slab model of the orthorhombic Pbcn Hf0.5Zr0.5O2 (010) surface (free-standing, 4 cation layers), hkl relative to a 4.9 Å × 5.7 Å × 5.2 Å cell, alternating Hf and Zr cation planes, unpassivated / HSE06 on r²SCAN+rVV10 geometries (remark: this method missed its lab check; the k-mesh can miss a band edge) / ionization energy (IE) from the bulk VBM to the higher of the two faces' vacuum levels: 8.72 eV / bulk-referenced IP of the surface with the lower vacuum energy: 8.55 eV
unsupported (010) nanosheet comprising 6 cationic layers of m-HfO2 (P21/c), with 2 adsorbed H2O per face in a 26 Å² surface unit cell / r²SCAN+rVV10 (remark: not checked against measurements; sensitive to the arrangement of H; the k-mesh can miss a band edge) / mean ionization potential (IP) of the top and bottom surfaces: 6.04 eV / EA (average of both surfaces): 1.33 eV / calculated bandgap energy (counting any surface states): 4.70 eV